Computed values

bare Ni(111) surface, etch step ClF3(g) → Cl (on 3 Ni) + 3 F (each on 3 Ni) (ClF3 breaking its Cl-F bond), surface area of 0.83 nm² per cell by r²SCAN+rVV10 (remark: not checked against measurements; no saddle was found) → energy barrier from the start of the reaction path 0.00 eV
atomic I adsorbed on Ru(0001) precovered with 3.1 Me-amd per nm², 1.59 nm² cell, Me-amd: N,N'-dimethylacetamidinate by RPBE//rev-vdW-DF2 (remark: the same calculation in rev-vdW-DF2 missed its lab check on clean surfaces; the clean surface's cell may differ in width) → change in adsorption energy relative to the clean surface (positive = weaker binding) 0.91 eV
gaseous Hf(NMe2)3(SMe), name: tris(dimethylamido)(methanethiolato)hafnium by ωB97M-V//ωB97X-D3(BJ) (remark: not checked against measurements; the ion is at best metastable) → EA_ad -0.39 eV, anion VDE 0.33 eV
gallium nitride (GaN), Fe(Ga)-Sc(Ga) associate, charge +1, spin 2, about C1 symmetry, nucleus: N with 1 Fe at 1.94 Å and 3 Ga at 1.96 to 1.97 Å, 1.94 Å from the atom with the most spin, mean of 2 alike by r²SCAN on HSE06 geometries (remark: in a test radical the isotropic part was over 25% off the all-electron value) → a_iso(¹⁴N) 8.44 MHz, dipolar hyperfine coupling T of ¹⁴N (A∥ = A_iso + 2T) 1.62 MHz
Mg and Si co-doped wurtzite AlN (16.7% and 16.7% of cation sites, respectively), (0001) film, +1% biaxial strain, Al32Mg8Si8N48 SQS cell, homogeneous polarization switching via the h-BN-like structure by r²SCAN+rVV10 → cell volume per cation at the saddle point 18.76 Å^3, c/a (TS) 1.389, calculated band-gap energy (at the transition state) 3.55 eV
monoclinic gallium oxide, Fe(Ga)-Zn(Ga) associate, charge +2, spin 3, on the Ga site with 4 O at a mean 1.84 Å and the Ga site with 6 O at a mean 2.00 Å, about C1 symmetry, nucleus: Zn with 4 O at 1.89 to 2.00 Å, part of the defect, 3.3 Å from the atom with the most spin by HSE06 (remark: the ground state is unsure) → quadrupole coupling constant of ⁶⁷Zn -23.2 MHz, electric field gradient asymmetry parameter 0.13, N↑ − N↓ in the atom's Voronoi cell 0.007 electrons, l = 0 projected spin population in the atom's PAW sphere -0.003 electrons, p-orbital spin population in the atom's PAW sphere -0.007 electrons, d-orbital spin population in the atom's PAW sphere 0.017 electrons
monoclinic zirconia in P21/c, No. 14, Nb(Zr)-F(i) associate, charge -1, spin 1/2, about C1 symmetry, nucleus: Nb with 7 O at 1.97 to 2.39 Å, part of the defect and with the most spin by HSE06 (remark: transition-metal guests' couplings missed their lab check; much of the isotropic part may be the PAW potential's error; the PAW potential put a test molecule's isotropic part far off; the orbital term is left out, and may be large) → ⁹³Nb principal hyperfine coupling constant of smallest magnitude -84.2 MHz, principal component of A(⁹³Nb) with the second-largest absolute value -114 MHz, largest-magnitude ⁹³Nb A-tensor eigenvalue -396 MHz, core-polarisation contribution to A_iso(⁹³Nb) -48.2 MHz
gas-phase silylation Cu(hfac)(cod) + SiH4 → Cu(SiH3)(cod) + Hhfac, Hhfac: hexafluoroacetylacetone (enol), cod: 1,5-cyclooctadiene, hfac: hexafluoroacetylacetonate by ωB97X-D3(BJ) → r(Cu–O) of the reacting bond in the first reactant 1.99 angstrom, Mayer's bond order for the reacting copper-oxygen bond in the first-listed reactant 0.80, Hirshfeld atomic charge on copper in reactant 1 0.42 e, separation between the H and Si atoms of the second reactant's reacting bond 1.48 angstrom, Mayer's bond order for the reacting hydrogen-silicon bond in the second-listed reactant 0.96